Calculated properties

* orthorhombic calcium nickel silicide CaNi₅Si₂ (Immm, No. 71), (103) surface plane, Si termination above 2 Ni: r²SCAN vacuum work function 4.21 eV
* ZnScRhO4 (Imma), (011) surface, ending in half a plane of Sc over Zn, from the bulk band edges: HSE06 IP 4.08 eV
* hexagonal gallium(III) iodate (P6₃, No. 173), F at the O position, Wyckoff position 6c at (0.05, 0.22, 0.89): DD-RSH-CAM E(+/-) - E_VBM 3.57 eV, E_CBM - E(+/-) 2.72 eV
* orthorhombic bismuth orthovanadate, O self-interstitial: r²SCAN with HSE06 band edges number of unpaired electrons in the +2 charge state 2, number of unpaired electrons in the +1 charge state 1, number of unpaired electrons in the 0 charge state 0.00, number of unpaired electrons in the -2 charge state 0.00
* wurtzite zinc(II) oxide, Cl–S defect pair (Cl_{O}–S_{O}): PBE0 binding energy of the complex (Cl_{O}⁺ + S_{O}⁰ -> (Cl_{O}-S_{O})⁺, positive = bound) -0.04 eV
* Sr2Ca2P2O (I4/mmm), (103) surface, ending in half a plane of Sr2Ca over P: r²SCAN surface energy 1.01 J m⁻²
* SrMg2Au (Cmcm), (010) surface, ending in Sr over 2 Mg: r²SCAN vertical relaxation of surface strontium (negative towards the centre of the slab) -0.06 Å
* WO3 (P21/c), N on O's site, site 4e at 0.04 0.54 0.28: r²SCAN with HSE06 band edges E(3+/2+) - E_VBM 1.75 eV, E_CBM - E(3+/2+) 1.34 eV
* topaz-type Al₂GeO₄F₂, F monovacancy, under the most favorable growth conditions for the defect: r²SCAN with HSE06 band edges (remark: further charges may be stable) energy of defect formation with the Fermi level at the gap centre 0.92 eV
* hexagonal niobium nitride Nb₅N₆ (P6₃/mcm, No. 193), neutral N monovacancy, N-rich conditions: r²SCAN unrelaxed formation energy E_f 2.99 eV, change in net magnetic moment 0.0 μB
* bixbyite yttrium(III) oxide, migration of the Pd interstitial, q = +2, unpaired electrons: 2: r²SCAN (remark: If the spin changes on the way, to 0 unpaired electrons, the barrier in r2SCAN could be as low as 1.27 eV; If the spin changes on the way, to 0 unpaired electrons, the barrier in HSE06 could be as low as 1.28 eV) migration barrier in all three dimensions 1.82 eV
* monoclinic SiSeS (C2/m, No. 12), Al at the Si position: DD-RSH-CAM (remark: further charges may be stable) E(0/-) - E_VBM 1.01 eV, E_CBM - E(0/-) 2.98 eV
* Ag₀.₁₂₅Cu₀.₈₇₅AlSe₂ (I-42d, No. 122), random-alloy phase: HSE06 calculated fundamental gap including spin–orbit effects 2.23 eV, calculated bowing parameter b of the energy gap 0.32 eV
* orthorhombic magnesium diselenite (Pbcn, No. 60), (010) surface plane, 2 O termination above 2 Se and MgO₃, from the bulk band edges: r²SCAN conduction band minimum below the vacuum level 3.06 eV
* hexagonal pentacopper silicide (P-62m, No. 189), (10-10) surface plane, half a layer of CuSi termination above 2 Cu: r²SCAN surface energy 1.51 J m⁻²
* orthorhombic silver hexaselenohypodiphosphate (P2₁2₁2₁, No. 19), I at the Se position, crystallographic site 4a located at 0.21, 0.88, 0.74: r²SCAN with HSE06 band edges E(+/0) - E_VBM 0.75 eV, E_CBM - E(+/0) 1.12 eV, E(0/-) - E_VBM 0.99 eV, E_CBM - E(0/-) 0.88 eV